Computed values

Formula & System & Theory & Remark & Result \\
\hline
bare c-TaN(100) (distorted) & MoCl5 adsorbed on a full inhibitor layer of butylphosphonic acid (bound by BuPO3H2 → PC4H10O3* + ½ H2; 5.2 per nm²), A = 1.54 nm² per cell & r2SCAN+rVV10 & its electronic state is in doubt; the adsorbed precursor is ionized, so this holds only at about one per cell; the ideal slab's distortion is peculiar to this cell & shortest distance from the molecule's Cl to an inhibitor's H 2.57 Å; height of the precursor's Mo above the undisturbed layer's top heavy atom 1.3 Å; net Bader charge of the adsorbed molecule -0.78 e \\
bare TiN(100) surface & Si2Cl6 adsorbed on a full inhibitor layer of butanethiol (bound by BuSH → C4H9S* + ½ H2; 5.6 per nm²), A = 1.78 nm² per cell & r2SCAN+rVV10 & the reference layer relaxed to a lower form & shortest distance from the molecule's Cl to an inhibitor's H 2.88 Å; height of the precursor's Si above the undisturbed layer's top heavy atom 3.6 Å; net Bader charge of the adsorbed molecule 0.00 e \\
Mo(110)-(2×1)-O (0.5 ML, threefold hollow sites) & MoCl5 adsorbed on a full inhibitor layer of aniline (bound by aniline → C6H6N* + ½ H2; 3.9 per nm²), A = 1.82 nm² per cell & r2SCAN+rVV10 & the adsorbed precursor is ionized, so this holds only at about one per cell & shortest distance from the molecule's Cl to an inhibitor's H 2.64 Å; height of the precursor's Mo above the undisturbed layer's top heavy atom 2.3 Å; net Bader charge of the adsorbed molecule -0.59 e \\
W(110), with half a layer of O in threefold hollows (2×1) & MoCl5 adsorbed on a full inhibitor layer of aniline (bound by aniline → C6H6N* + ½ H2; 3.5 per nm²), 1.70 nm² cell & r2SCAN+rVV10 & the adsorbed precursor is ionized, so this holds only at about one per cell & shortest distance from the molecule's Cl to an inhibitor's H 2.69 Å; height of the precursor's Mo above the undisturbed layer's top heavy atom 3.1 Å; net Bader charge of the adsorbed molecule -0.54 e \\